Q: What does r2SCAN+rVV10 give for the (1-11) surface plane of triclinic HgZn2In4Se9 (P1, No. 1) (remark: perhaps lowered by a distortion)?
A: The surface formation energy is 0.59 J/m^2.

Task: estimate the r²SCAN result for the (01-15) surface plane of rhombohedral HfTiMn4 (R3m, No. 160).
Answer: surface formation energy 2.21 J/m^2

Task: estimate the r²SCAN result for the (331) surface plane of cubic RuCuZn2 (Fm-3m, No. 225).
Answer: surface formation energy 1.81 J/m^2

Task: estimate the r²SCAN result for the (150) surface plane of orthorhombic V6Fe12Ga5Ge (Cmmm, No. 65).
Answer: surface formation energy 2.34 J/m^2

Task: estimate the r2SCAN+U result for the (10-17) surface of MgTi4V7O16 (R-3m).
Answer: surface formation energy 1.67 J/m^2

Q: What does r²SCAN give for the (20-21) surface plane of hexagonal Nb3Mn3BeSi2 (P-62m, No. 189)?
A: The surface formation energy is 2.43 J/m^2.

Task: estimate the r²SCAN result for the (101) surface plane of tetragonal HfPd6Ga (P4/mmm, No. 123).
Answer: surface formation energy 1.80 J/m^2

Q: What does r²SCAN give for the (012) surface plane of orthorhombic MnPd2Zn (Pmma, No. 51)?
A: The surface formation energy is 1.47 J/m^2.

Q: What does r2SCAN+rVV10 give for the (111) surface plane of monoclinic BaTi2Te4 (P2/m, No. 10)?
A: The surface formation energy is 0.37 J/m^2.

Q: What does r²SCAN give for the (110) surface of Li4Hg2O3 (C2/m)?
A: The surface formation energy is 0.40 J/m^2.

Task: estimate the r²SCAN result for the (131) surface plane of orthorhombic Ni9Sn (Cmmm, No. 65).
Answer: surface formation energy 1.94 J/m^2

Task: estimate the r²SCAN result for the (21-34) surface plane of rhombohedral Sc6SbO12 (R-3, No. 148).
Answer: surface formation energy 1.04 J/m^2